DFT results

tetragonal BeSiBi2 (space group I-42d) was studied in HISS+SOC, where its mean atomic volume equals 26.6 Å³/atom.
tetragonal KNa4CuO2Se (space group P4/mmm) (+3% uniaxial strain along [001]) was studied in LDA+U, where its theoretical direct band gap equals 1.569 eV.
tetragonal TaNi2Cu (space group I-4m2) (on the lattice of ZrNi2Cu) was studied in r2SCAN+rVV10, where its density of states within about 0.2 eV of the Fermi energy equals 0.719 states/eV per atom, its ⟨v_F⟩ equals 2.306 10⁵ m/s, its spin polarization around the Fermi energy equals 27.95 % and its highest spin moment of any atom equals 0.172 μB.
Within GGA-PBEsol, tetragonal ordered Sc0.5In0.5N (space group P4/nmm) (remark: without LO-TO splitting) is found to have a highest-frequency Γ mode without LO–TO splitting of 586 cm-1.
Within HSE, cubic MgCu4Sn (space group F-43m) (-1% biaxial strain in the (001) plane) is found to have a theoretical band gap of 0.00 eV.
Within PBEsol+D3(BJ), tetragonal RbKMgH4 (space group I4mm) is found to have a theoretical direct band gap of 3.617 eV.
orthorhombic BaAu2P4 (space group Fddd) (+2% biaxial strain in the (010) plane) was studied in N12, where its strain-induced change in total energy equals 2.441 meV atom⁻¹ and its mean biaxial stress (tension positive) equals 0.922 GPa.
Within HISS, rhombohedral Rh3In4 (space group R-3m) is found to have a theoretical band gap of 0.00 eV.
Within r2SCAN+D4, triclinic ordered AgZnAl0.5Ga0.5S3 (space group P1) is found to have a ΔE_f of -0.87 eV atom⁻¹.
Within vdW-DF3-opt1, AlPGeS (space group P3m1) (remark: without LO-TO splitting) is found to have a highest-frequency Γ mode without LO–TO splitting of 439 cm-1.
rhombohedral ordered MgHf0.5Ti0.5O3 (space group R3) (+1.5% uniaxial strain along [0001], other dimensions held) was studied in r²SCAN, where its strain-induced change in total energy equals 2.162 meV atom⁻¹ and its stress along the uniaxial loading direction (positive for tension) equals 4.263 GPa.
Within HSE, Ga4N3As (space group Pmm2) is found to have a density of states within about 0.2 eV of the Fermi energy of 0.039 states/eV per atom.